Crystal; Symmetry; System; Theory; Result
diamond-cubic Ge; Fd-3m; chlorine interstitial (Cl_i); HSE06 hybrid DFT; "transition level above valence band (+1/0) 0.77 eV; transition level below conduction band (+1/0) 0.00 eV"
La3BO3N2; Pnma; vacancy on the boron sublattice (VB); DD-RSH-CAM; "transition level above valence band (+3/+2) 1.28 eV; transition level below conduction band (+3/+2) 1.40 eV; transition level above valence band (+2/+1) 1.73 eV; transition level below conduction band (+2/+1) 0.96 eV; transition level above valence band (+1/0) 1.88 eV; transition level below conduction band (+1/0) 0.81 eV"